Calculated properties

compound & space group & method & ΔE$_f$ [eV/atom] & experimental value \\
\hline
BaHfS$_3$ & R$\bar{3}$c & r2SCAN meta-GGA & -2.13 & - \\
YScIr$_2$Ga$_4$ & Amm2 & r2SCAN meta-GGA & -0.81 & - \\
SrGdAuTe2Se & Cmcm & r2SCAN+rVV10 & -1.47 & - \\
LiTmIn$_2$Cl$_6$ & P2$_1$/c & r2SCAN+rVV10 & -1.92 & - \\
CaPr$_2$B$_{10}$O$_{19}$ & C2 & r2SCAN meta-GGA & -2.91 & - \\
ScTaRuRh & F$\bar{4}$3m & r2SCAN meta-GGA & -0.65 & - \\
ZnMnP$_2$O$_7$ & P2$_1$/c & r2SCAN+U & -2.37 & - \\
Cs$_3$SI & Pnma & r2SCAN+rVV10 & -1.45 & - \\
Tl$_2$Cu$_2$PuS$_4$ & C2/m & r2SCAN meta-GGA & -0.92 & - \\
VSiTe$_3$ & P$\bar{1}$ & r2SCAN+rVV10 & -0.34 & - \\
Fe2InI8 & Cm & r2SCAN+U+rVV10 & -0.37 & - \\
C & P6$_3$/mmc & r2SCAN+rVV10 & 0.00 & C (diamond, Fd-3m): formation enthalpy = 1.89 kJ/mol (298 K, relative to graphite) \\